DFT results

orthorhombic PtGe$_{2}$ (platinum digermanide) in Pnnm, (001) in-plane biaxial strain of +2%, no out-of-plane cell relaxation by PET-OMAD-S (machine-learned potential) (remark: without LO-TO splitting) => highest zone-center phonon 220 cm⁻¹
trigonal InGa$_{3}$P$_{2}$Sb$_{2}$ in P3m1, ε$_{biax}$ = -1.5% in the (0001) plane by PBEsol (remark: without LO-TO splitting) => highest zone-center phonon 350 cm⁻¹
LiScCl4 in P2/m by PET-OMAD-S+D3(BJ) (machine-learned potential) (remark: without LO-TO splitting) => highest zone-center phonon 384 cm⁻¹
monoclinic In$_{2}$PSb in C2/m by BEEF-vdW (remark: without LO-TO splitting) => highest zone-center phonon 155 cm⁻¹
orthorhombic VRh in Cmmm by r²SCAN (remark: without LO-TO splitting) => highest zone-center phonon 328 cm⁻¹
MgRhSb in F-43m by r²SCAN (remark: without LO-TO splitting) => highest zone-center phonon 245 cm⁻¹
B2CO in I-42d by r²SCAN (remark: without LO-TO splitting) => highest zone-center phonon 1226 cm⁻¹
orthorhombic Sn$_{2}$GeSiO$_{8}$ in Cmmm by PBEsol (remark: without LO-TO splitting) => highest zone-center phonon 801 cm⁻¹
hexagonal AgCu$_{2}$Al in P$\bar{6}$m2 by EAM (force field) (remark: without LO-TO splitting) => highest zone-center phonon 266 cm⁻¹
cubic FeRuRhGe in F$\bar{4}$3m by PBEsol (remark: without LO-TO splitting) => highest zone-center phonon 226 cm⁻¹
trigonal Si$_{3}$C in P$\bar{3}$m1, under uniaxial strain of +1% in the [11$\bar{2}$0] direction by PBEsol (remark: without LO-TO splitting) => highest zone-center phonon 732 cm⁻¹
tetragonal LaCuOTe (lanthanum copper oxytelluride) in P4/nmm by r²SCAN (remark: without LO-TO splitting) => highest zone-center phonon 409 cm⁻¹
orthorhombic InAlPAs in Pmm2, under uniaxial strain of +1.5% in the [001] direction by r²SCAN (remark: without LO-TO splitting) => highest zone-center phonon 414 cm⁻¹
cubic ScCl$_{3}$ (scandium trichloride) in Pm$\bar{3}$m by LDA (remark: without LO-TO splitting) => highest zone-center phonon 283 cm⁻¹
tetragonal Mo$_{7}$Ag in P4/mmm by EAM (force field) (remark: without LO-TO splitting) => highest zone-center phonon 277 cm⁻¹
tetragonal CdZn$_{3}$O$_{4}$ in P$\bar{4}$m2, under uniaxial strain of -0.5% in the [001] direction by PBEsol (remark: without LO-TO splitting) => highest zone-center phonon 520 cm⁻¹
trigonal GaSnSe$_{3}$ in P$\bar{3}$1m, (0001) in-plane biaxial strain of +1.5%, no out-of-plane cell relaxation by rVV10 (remark: without LO-TO splitting) => highest zone-center phonon 208 cm⁻¹
rhombohedral AlZn$_{3}$ in R$\bar{3}$m, ε$_{biax}$ = -1.5% in the (0001) plane by PBEsol (remark: without LO-TO splitting) => highest zone-center phonon 245 cm⁻¹
Cu4Sn in I4/m, -0.8% biaxial strain in the (001) plane by PET-MAD-S 1.6 (machine-learned potential) (remark: without LO-TO splitting) => highest zone-center phonon 201 cm⁻¹
CoB in Cmcm, +3.38% shear strain between [010] and [100] by r²SCAN (remark: without LO-TO splitting) => highest zone-center phonon 710 cm⁻¹
triclinic SeTe$_{2}$ in P1, ε$_{biax}$ = -1% in the (001) plane by LDA (remark: without LO-TO splitting) => highest zone-center phonon 162 cm⁻¹
trigonal NbMo$_{2}$Se$_{2}$Te$_{4}$ in P3m1, P = 4.5 GPa by rVV10 (remark: without LO-TO splitting) => highest zone-center phonon 290 cm⁻¹
tetragonal Hf$_{2}$Pd in I4/mmm by PBEsol (remark: without LO-TO splitting) => highest zone-center phonon 174 cm⁻¹
monoclinic InAu$_{2}$Sb in Pm, under uniaxial strain of -0.75% in the [010] direction by MACE-MPA-0 (machine-learned potential) (remark: without LO-TO splitting) => highest zone-center phonon 125 cm⁻¹